Task: estimate the rev-vdW-DF2 result for the reaction O2* → 2 O* on Rh(111) precovered with 4.0 Cl per nm² (1.01 nm² cell) (remark: not checked against measurements).
Answer: energy change of the surface reaction, each species adsorbed on its own -2.19 eV

Q: What does r2SCAN+rVV10 give for Y-doped wurtzite Al0.75Sc0.25N with Y on 8.33% of cation sites ((0001) monodomain film, in-plane biaxial strain +1%, a single quasi-random Al32Sc12Y4N48 configuration) (remark: this method missed its lab check)?
A: The effective thin-film piezoelectric coefficient d33,f (substrate-clamped, along the surface normal) is 12.81 pm/V.

Q: What does HSE06-D3(BJ)//r2SCAN+rVV10 give for the etch step (*O)2Si(OH)2 + H2O(g) + H2O(g) → (*O)Si(OH)3 + *OH + H2O(g) (H2O breaking the Si-O back bond, with a second H2O as the proton's relay; once the site has reacted with 1 H2O) on amorphous SiO2 with 4.1 OH per nm² (at the Si that starts bonded to O at 1.61, O at 1.63, O at 1.63 and O at 1.63 Å, whose 1.63 Å bond breaks, 1.45 nm² cell) (remark: one patch of a glass that a learned potential made; one site of one small amorphous model; the surface is metastable, as it has a lower form)?
A: The computed electronic band gap of the thin slab prior to the step, with surface states included is 7.39 eV, the pre-reaction highest occupied energy level of the slab with respect to vacuum is -9.03 eV, the slab LUMO energy vs. vacuum before the reaction step is -1.64 eV, the computed gap between the highest occupied and lowest unoccupied levels of the thin slab at the TS, including surface states is 7.16 eV, the computed thin-slab E_gap incl. surface states after reaction and desorption of any volatile product is 7.57 eV and the slab HOMO energy vs. vacuum after reaction, with any gas-phase product removed is -9.35 eV.

Task: estimate the PBEsol on r2SCAN+rVV10 geometries result for a free-standing (111) film of 4 cation layers cut from monoclinic (P21/c) ZrO2 (bare) (remark: not checked against measurements).
Answer: surface energy per unit area (mean of both faces) 1.29 J/m^2, ΔE_tot w.r.t. the bulk P21/c phase 496.2 meV per cation and vacuum-level difference ΔE_vac between the two sides (absolute value) 0.00 eV

Q: What does r2SCAN+rVV10 give for a parallel bilayer of ZrS2 on H-MoTe2 sliding from AbA BcA to AbA CaB stacking (sites lettered from the bottom, anions in capitals, strained to a common lattice) (remark: not checked against measurements; rough, as the gap is nearly or fully closed)?
A: The peak interlayer shear stress (out of AbA BcA stacking) is 510 MPa.

Task: estimate the optB88-vdW//rev-vdW-DF2 result for HF* dissociation to F* and H* on the Si-terminated TaSi2(10-12) surface (remark: not checked against measurements).
Answer: energy change of the surface reaction, each species adsorbed on its own -1.38 eV

Task: estimate the HSE06 result for an arsenic–gallium divacancy (Vac_{As}–Vac_{Ga}) in GaAs (charge -1, spin 1/2, about Cs symmetry, nucleus: As with 4 Ga at 2.45 to 2.47 Å, 2.47 Å from the atom with the most spin) (remark: this charge is never the stable one; the isotropic part lacks core polarization; in a test radical the isotropic part was over 25% off the all-electron value).
Answer: ⁷⁵As hyperfine principal component A_1 (ordered by increasing magnitude) 51.6 MHz, arsenic-75 hyperfine tensor eigenvalue with the middle absolute value 55.9 MHz and ⁷⁵As principal hyperfine coupling constant of largest magnitude 105 MHz

Task: estimate the PBEsol (partly with r2SCAN force constants) + T-matrix result for an As substitutional on Al (As_{Al}) in B3 AlP (neutral charge state) (remark: not checked against measurements; from a small supercell, whose images affect the defect strongly).
Answer: resonance frequency for phonon scattering 2.3 THz

Q: What does ωB97M-V//ωB97X-D3(BJ) give for the gas-phase dissociation TiCl(OH)⁻ → TiCl + OH⁻ (remark: not checked against measurements)?
A: The reaction energy for dissociation at 0 K is 4.45 eV.

Task: estimate the G0W0@r2SCAN + r2SCAN relaxation energies result for Pd at an interstitial site (Pd_{i}) in rutile SnO2 (remark: a lower state may be missing; less sure for a partly filled d or f shell; the host's gap may be too narrow; not converged with the cell's size; not checked against measurements).
Answer: (2+/1+) thermodynamic transition level above the valence band edge 2.54 eV

Q: What does r²SCAN give for a F substitutional on O neighboring H at an interstitial site (F_{O}–H_{i}) in ferroelectric orthorhombic HfO2 (charge 0, at a 3-fold site of O, C1 symmetry, local vibrational mode: the highest of 3)?
A: The harmonic wavenumber ν̃ is 1593 cm⁻¹ and the harmonic LVM frequency ω after D-for-H substitution at the defect is 1137 cm⁻¹.

Task: estimate the scalar-relativistic r2SCAN result for the isolated neutral Rh–Cs diatomic system (lowest state found, classical two-body scattering using the repulsive portion of V(R), COM collision energy) (remark: not checked against measurements).
Answer: momentum-transfer cross section at 100 eV 5.25 Å², momentum-transfer cross section at 300 eV 3.51 Å², momentum-transfer cross section at 1000 eV 2.01 Å² and momentum-transfer cross section at 3000 eV 1.09 Å²

Task: estimate the PBE0-D3(BJ)//ωB97X-D3(BJ) result for gaseous W(OMe) (name: methoxotungsten) (remark: not checked against measurements).
Answer: vertical photodetachment energy of the anion 0.87 eV

Q: What does PBEsol ΔSCF on r2SCAN+rVV10 geometries give for a C atom (in C2H5; bonded to 3 H and C) of reacted AlEt3 (split into C4H10Al (on Ir and O) and C2H5 (on O)) on Ir(111)-(2×2) with 0.25 ML of O in fcc sites (surface coverage 0.98 nm⁻²) (remark: its lab check passed, but had no case like this; other products may be lower)?
A: The binding energy E_b of the carbon 1s level with respect to the Fermi energy after calibration to one experimental line is 284.06 eV.

Task: estimate the rev-vdW-DF2//r2SCAN+rVV10 result for (3-aminopropyl)triethoxysilane adsorbed on bare Ru(0001) (1.01 nm² cell) (remark: this method missed its lab check on desorption; crowded by its periodic images).
Answer: molecular ΔE_ads (negative for binding) -2.12 eV

Q: What does PBEsol ΔSCF on r2SCAN geometries give for an Al substitutional on Ga neighboring an O vacancy defect (Al_{Ga}–Vac_{O}) in monoclinic InGaZnO4 [P2/m, no. 10] (Ga and Zn ordered in rows, charge +2, on the O site with 1 Ga at 1.94 Å and 3 In at 2.21 to 2.23 Å, atom: O with 1 Al at 1.73 Å and 2 Zn at 1.99 Å, 1.7 Å from the defect) (remark: such values missed their lab check)?
A: The O 1s core-level shift relative to the same site in the perfect crystal is 0.34 eV and the O 1s XPS chemical shift vs. the mean of all oxygen sites in the defect-free crystal is 0.43 eV.

Q: What does PBEsol give for GaN (wurtzite), Be content 25% and Si content 25% of cation sites (0 GPa, Ga24Be12Si12N48 quasirandom supercell, single configuration, one polar domain) (remark: not checked against measurements)?
A: The 33 component of the piezoelectric stress tensor e is 0.60 C m⁻², the 31 component of the piezoelectric stress tensor e is -0.27 C m⁻², the 15 component of the piezoelectric stress tensor e is -0.18 C m⁻² and the piezoelectric modulus e31,f of a laterally clamped film is -0.41 C m⁻².

Q: What does r²SCAN give for the fcc Cu(111) / Rh2Si-terminated MnP-type RhSi(101) junction (bottom-to-top order, 20:4 surface-cell match, maximum strain 1.8%, 10° twist between close-packed rows of successive crystals) (remark: an idealized interface)?
A: The net Bader charge of the lower Cu normalized to interface area is 0.3 e/nm² and the Bader-partitioned net charge per unit area of the upper RhSi is -0.3 e/nm².

Q: What does PBEsol give for the open ledge along [11-2] on the (111) surface terminated by the N layer of cubic TiN [Fm-3m, no. 225] (from the stepped (375) surface with 7.4 Å wide terraces, unreconstructed steps one layer high, edge termination most favoured by PBEsol at the middle of the chemical potential range, with 3-coordinate N as its most undercoordinated atom, 1 N missing per step period compared with the crystal and its terraces)?
A: The relaxation-induced lowering of the step energy E_step per repeat unit along the edge is -2404 meV, the number of missing neighbors within 2.53 Å per step period, in excess of those of the terraces is 0.0, the repeat distance along the step is 5.16 Å and the ledge height is 2.43 Å.

Q: What does r2SCAN+rVV10 give for clean NiAl(110) with adsorbed SiCl4 (coverage 1.08 per nm², reacted: split into SiCl3 (on Al and Ni) and Cl (on Al and Ni), 1 Si-Cl bond opened) (remark: this method missed its lab check; other products may be lower)?
A: The adsorption energy of the reacted state relative to the gas-phase molecule (negative if exothermic) is -1.56 eV.

Task: estimate the DD-RSH-CAM result for Cl on Se's site in cristobalite-like GeSe2 [I-42d].
Answer: nearest-neighbor Cl-Ge distance (charge state +1) 2.39 Å, distance of the Cl atom from the lattice site, charge +1 0.35 Å, nearest-neighbor Cl-Ge distance (charge state 0) 2.18 Å, distance of the Cl atom from the lattice site, charge 0 0.55 Å, nearest-neighbor Cl-Ge distance (charge state -1) 2.15 Å and distance of the Cl atom from the lattice site, charge -1 0.95 Å

Q: What does ωB97X-D3(BJ) give for gaseous TiF3(NMe2) (name: (dimethylamido)trifluorotitanium)?
A: The Hirshfeld charge of the titanium atom is 0.70 e, the algebraically smallest Hirshfeld charge of an individual fluorine atom is -0.25 e, the most positive Hirshfeld charge on a single F atom is -0.23 e and the Hirshfeld charge on the NMe2 ligand is 0.04 e.

Q: What does r²SCAN give for AlN (wurtzite), Ca content 16.7% and Zr content 16.7% of cation sites ((0001)-oriented film at +2% biaxial strain, single Al32Ca8Zr8N48 special quasirandom structure) (remark: not checked against measurements)?
A: The a-axis length is 3.376 Å and the unit-cell edge c is 5.052 Å.

Q: What does ωB97M-V//ωB97X-D3(BJ) give for the gas-phase dissociation EtCHO → CH2CHO + CH3 (parent molecule: propanal) (remark: not checked against measurements)?
A: The energy required to break the bond at T = 0 K is 3.54 eV.

Q: What does r²SCAN give for the Σ13 (001) twist grain boundary in fcc Cu?
A: The smallest distance between two Cu atoms is 2.33 Å.

Q: What does r2SCAN ΔSCF on r2SCAN+rVV10 geometries give for a Si atom (bonded to F and 3 C) of intact adsorbed SiMe3F on bare Si(100) in the p(2×2) buckled-dimer reconstruction (surface coverage 0.85 nm⁻²) (remark: its lab check passed, but had no case like this; at best metastable, as a reacted form is lower; less sure, as electrons probably drifted into a level that the hole pulls down)?
A: The BE(Si 2p3/2) relative to E_vac of the surface prior to adsorption (single-line experimental calibration) is 107.33 eV, the Si 2p3/2 binding energy shift relative to the substrate peak is 3.09 eV and the final-state contribution to the Si 2p3/2 core-level shift relative to the substrate peak is 1.91 eV.

Q: What does r2SCAN + defect scattering theory give for substitutional vanadium in cubic Au [Fm-3m, no. 225] (remark: may not be converged with the cell's size; spin-orbit coupling would change it)?
A: The residual resistivity per atomic percent in the dilute limit is 7.71 μΩ cm per at.%.

Q: What does B2GP-PLYP-D3(BJ)//ωB97X-D3(BJ) give for the gas-phase dissociative electron attachment e⁻ + Cu(acac)(C2H4) → Cu(C2H4)⁻ (as loosely held pieces) + acac (acac: acetylacetonato) (remark: not checked against measurements)?
A: The thermochemical threshold at 0 K is 4.06 eV.

Task: estimate the rev-vdW-DF2 result for Mo(321) with adsorbed cyclo-C(CC)CCCHCHCH.
Answer: q_ads (Bader) -2.61 e, change in work function due to adsorption of one adsorbate per 1.11 nm² -0.21 eV and upper end of the adsorbate's harmonic vibrational spectrum 3073 cm⁻¹

Q: What does B2GP-PLYP-D3(BJ)//ωB97X-D3(BJ) give for the gas-phase dissociative ionization e⁻ + Rh(MeCp)(C4H6) → Rh(MeCp)⁺ + 1,3-C4H6 + 2 e⁻ (ligand: butadiene) (remark: not checked against measurements)?
A: The thermochemical threshold at 0 K is 10.00 eV.

Q: What does PBEsol give for CoSi2 (112) (unreconstructed fluorite lattice, miscut from (111), terraces capped by a whole Si-Co-Si triple layer, second most favourable edge in PBEsol with chemical potentials halfway between their limits, 5-coordinate Si as the most undercoordinated atom, bulk stoichiometry preserved) (remark: not checked against measurements)?
A: The surface energy per unit area is 2.22 J/m^2.

Task: estimate the HSE06 on r2SCAN geometries result for molybdenum interstitial in hydrogenated SiCN glass, 39 at.% hydrogen (net charge 0, mean of per-cell minimum-energy sites) (remark: not checked against measurements; the glass is a bond-switching model).
Answer: solution energy relative to a free Mo atom -2.42 eV